## cubic SrCu<sub>7</sub>O<sub>12</sub> (Im-3), F<sub>O</sub>, 1 out of 24
DFT (LDA) results
density of states N(E) averaged over approximately E<sub>F</sub> ± 0.4 eV: 0.624 states/eV per atom

## rhombohedral Ti<sub>3</sub>VTe<sub>8</sub> (R-3m), neutral N<sub>i</sub>, simulation box of 24 atoms
DFT-r2SCAN results
density of states N(E) averaged over approximately E<sub>F</sub> ± 0.4 eV: 0.431 states/eV per atom
spin polarization ratio near the Fermi energy: 30.65 %
total spin magnetic moment of the cell: 2.569 Bohr magnetons
highest spin magnetic moment among all atomic sites: 1.812 Bohr magnetons

## orthorhombic HfFe<sub>5</sub>B<sub>2</sub> (Immm)
optPBE-vdW results
density of states N(E) averaged over approximately E<sub>F</sub> ± 0.4 eV: 0.688 states/eV per atom
spin polarization ratio near the Fermi energy: -20.98 %
highest spin magnetic moment among all atomic sites: 1.986 Bohr magnetons

## tetragonal In<sub>2</sub>GaP<sub>2</sub>Sb (I-4m2), (100) slab, 6.3 Å thick film
DFT-HSE06 results
electron affinity: 4.5 eV

## monoclinic SnSeTe (C2/m), (100) slab, 5.8 Å thick film
DFT-HSE06 results
remark: doubtful
electron affinity: 5.2 eV

## tetragonal YZrZn<sub>2</sub> (P4/mmm), (110) slab, 7.2 Å thick film
DFT-PBEsol results
work function Φ: 3.7 eV

## orthorhombic Nb<sub>3</sub>VSe<sub>8</sub> (Imm2)
r²SCAN+D3(BJ) results
remark: doubtful
mixing energy relative to NbSe<sub>2</sub> and VSe<sub>2</sub> in the P63/mmc structure: -12.07 meV atom⁻¹

## tetragonal CaRhSb<sub>2</sub> (P4/nmm), (100) slab, 8.6 Å thick film
r²SCAN+rVV10 results
remark: doubtful
density of states N(E) averaged over approximately E<sub>F</sub> ± 0.2 eV: 0.280 states/eV per atom

## trigonal HfTa<sub>2</sub>Nb<sub>3</sub>C<sub>6</sub> (P3m1), neutral v<sub>Ta</sub> (site 2 of 2), simulation box of 48 atoms
DFT-HSE06 results
density of states N(E) averaged over approximately E<sub>F</sub> ± 0.4 eV: 0.248 states/eV per atom

## orthorhombic SnTe (Pnma), Se<sub>Te</sub>, Se doping level: 6.25%
r²SCANh results
calculated max. energy gap near E<sub>F</sub>: 0.852 eV
calculated energy gap between occupied and unoccupied states: 0.852 eV
lab value: undoped SnTe (rock salt): band gap 0.18 eV (300 K, direct)

## cubic VRh<sub>3</sub> (Pm-3m), Cr<sub>V</sub>, 1 out of 8
DFT-PBEsol results
density of states N(E) averaged over approximately E<sub>F</sub> ± 0.4 eV: 0.801 states/eV per atom
spin polarization ratio near the Fermi energy: 10.63 %
highest spin magnetic moment among all atomic sites: 1.414 Bohr magnetons

## tetragonal FePt<sub>5</sub>Zn<sub>4</sub> (P4/mmm), (110) slab, 6.0 Å thick film
DFT-PBEsol results
surface formation energy: 2.0 J/m²